{"compound": "HfWO4", "space_group": "Cmmm", "method": "MACE-MPA-0 (machine-learned potential)", "remark": "doubtful: it relaxed to a cell whose proportions differ from the given one's by over 8%", "lowest zone-center optical phonon frequency (negative if imaginary) [1/cm]": -186.0}
{"compound": "rhombohedral AuSbTe₂", "space_group": "No. 160", "method": "PET-OMAD-S (machine-learned potential)", "lowest zone-center optical phonon frequency (negative if imaginary) [1/cm]": 77.27}
{"compound": "rhombohedral La₂GaAlO₆", "space_group": "No. 148", "method": "MACE-MPA-0 (machine-learned potential)", "lowest zone-center optical phonon frequency (negative if imaginary) [1/cm]": 41.74}
{"compound": "rhombohedral In₂GaAl₂P₅", "space_group": "No. 160", "method": "SevenNet-0 (machine-learned potential)", "lowest zone-center optical phonon frequency (negative if imaginary) [1/cm]": 42.50}
{"compound": "MnFeNi2", "space_group": "P4/mmm", "method": "MEAM (force field)", "remark": "doubtful: it relaxed to a cell whose proportions differ from the given one's by over 8%", "lowest zone-center optical phonon frequency (negative if imaginary) [1/cm]": 99.21}
{"compound": "orthorhombic ScInN₂", "space_group": "No. 59", "method": "SevenNet-0 (machine-learned potential)", "lowest zone-center optical phonon frequency (negative if imaginary) [1/cm]": 107.4}
{"compound": "trigonal CaAl₂PbSi", "space_group": "No. 156", "method": "PET-OMAD-S (machine-learned potential)", "lowest zone-center optical phonon frequency (negative if imaginary) [1/cm]": 65.39}
{"compound": "trigonal InAuNiSn", "space_group": "No. 156", "method": "DFT-PBEsol", "lowest zone-center optical phonon frequency (negative if imaginary) [1/cm]": 101.8}
{"compound": "rhombohedral MgSnCTe", "space_group": "No. 160", "method": "PET-OMat-S (machine-learned potential)", "lowest zone-center optical phonon frequency (negative if imaginary) [1/cm]": 51.35}
{"compound": "monoclinic TaNbP₂", "space_group": "No. 7", "method": "PET-OMAD-S (machine-learned potential)", "lowest zone-center optical phonon frequency (negative if imaginary) [1/cm]": 122.1}
{"compound": "monoclinic ZrSnS₄", "space_group": "No. 10", "method": "PBE+D3(BJ)", "lowest zone-center optical phonon frequency (negative if imaginary) [1/cm]": 38.08}
{"compound": "hexagonal Hf₃As₂S₃", "space_group": "No. 189", "method": "DFT-PBE", "lowest zone-center optical phonon frequency (negative if imaginary) [1/cm]": 67.39}